Calculated properties

r2SCAN+rVV10 gives the reaction In-O + NH3 → In-NH2 + H-O of one molecule with one In-O bond in amorphous In2O3 (at one 2.16 Å bond picked as typical, with the attacked In bonded to 6 O, and the leaving O to 4 In at angles of 100°, 110° and 127° to the bond, before the molecule comes) (remark: a learned potential made the glass) a Bader effective charge of the In being attacked of 1.92 e and a QTAIM charge of the leaving O atom of -1.28 e.